Compound & Space group & Case & Method & Remark & Result \\
\hline
Ti2Ir2BiSb & P-4m2 & - & DFT-PBEsol & - & lowest zone-center optical phonon frequency (negative if imaginary) 76.32 cm^-1 \\
Cu3AgCl4 & I-42m & - & GFN1-xTB (tight binding) & - & lowest zone-center optical phonon frequency (negative if imaginary) 56.51 cm^-1 \\
Al$_3$NPAs & Imm2 & -1% uniaxial strain along [010] & DFT-r2SCAN & - & lowest zone-center optical phonon frequency (negative if imaginary) 112.2 cm^-1; average lattice thermal conductivity at room temperature 26.51 W/m·K; average lattice thermal conductivity of the isotopically pure crystal at room temperature 26.52 W/m·K \\
HfPd2Sn & Fm-3m & on the lattice of LiPd2Sn & DFT-r2SCAN & - & lowest zone-center optical phonon frequency (negative if imaginary) 133.8 cm^-1 \\
GeSi$_2$ & P2/m & - & DFT-r2SCAN & - & lowest zone-center optical phonon frequency (negative if imaginary) 78.59 cm^-1; average lattice thermal conductivity at room temperature 51.42 W/m·K; average lattice thermal conductivity of the isotopically pure crystal at room temperature 57.99 W/m·K \\
VNi & P2$_1$/m & +1.6% uniaxial strain along [010] & DFT-HSE06 & - & lowest zone-center optical phonon frequency (negative if imaginary) 111.8 cm^-1 \\
Li$_5$PS & P4/mmm & +0.8% uniaxial strain along [001] & DFT-r2SCAN & - & lowest zone-center optical phonon frequency (negative if imaginary) 163.5 cm^-1; ⟨ε$_∞$⟩ 5.188; direction-averaged n(0) 2.278; Δn (n$_e$ − n$_o$) -0.014 \\
LaMo$_2$Si$_2$C & P4/mmm & - & DFT-PBEsol & - & lowest zone-center optical phonon frequency (negative if imaginary) 127.5 cm^-1; basal-plane ρ$_e$-ph at room temperature 36.20 μΩ-cm; ρ$_{ph}$(300 K) along c 41.50 μΩ-cm; electron-phonon coupling strength λ 0.510; electron MFP at room temperature 4.607 nm \\
MgLa$_3$Y$_2$ & P4/mmm & +1.5% uniaxial strain along [110], other dimensions held & DFT-r2SCAN & doubtful: it relaxed to a cell whose proportions differ from the given one's by over 8% & lowest zone-center optical phonon frequency (negative if imaginary) 47.30 cm^-1 \\
Sb$_4$Se$_3$ & R$\bar{3}$m & +1% uniaxial strain along [1-100] & rev-vdW-DF2 & - & lowest zone-center optical phonon frequency (negative if imaginary) 31.67 cm^-1 \\
Nb2ReZn & P4/mmm & - & BLYP & - & lowest zone-center optical phonon frequency (negative if imaginary) 111.2 cm^-1 \\
Sc$_2$InAl$_3$N$_6$ & P$\bar{3}$m1 & +1.6% biaxial strain in the (0001) plane & DFT-PBEsol & - & lowest zone-center optical phonon frequency (negative if imaginary) 92.45 cm^-1; average lattice thermal conductivity at room temperature 9.196 W/m·K; in-plane (⊥ c) lattice thermal conductivity at room temperature 9.757 W/m·K; κ$_L$,c(300 K) 8.072 W/m·K; average lattice thermal conductivity of the isotopically pure crystal at room temperature 9.200 W/m·K \\
Ga$_4$NAs$_3$ & Amm2 & - & DFT-r2SCAN & - & lowest zone-center optical phonon frequency (negative if imaginary) 59.75 cm^-1 \\
Rh2PtSn & P4/mmm & - & DFT-HSE06 & - & lowest zone-center optical phonon frequency (negative if imaginary) 120.9 cm^-1 \\
Ir$_2$AgZn$_4$ & Cmmm & - & DFT-PBEsol & - & lowest zone-center optical phonon frequency (negative if imaginary) 62.49 cm^-1; electron-phonon coupling strength λ 0.167; electron MFP at room temperature 24.15 nm \\
Cu$_3$Sc$_3$SiSe$_8$ & P$\bar{4}$ & -2.4% biaxial strain in the (001) plane & DFT-PBEsol & - & lowest zone-center optical phonon frequency (negative if imaginary) 13.12 cm^-1 \\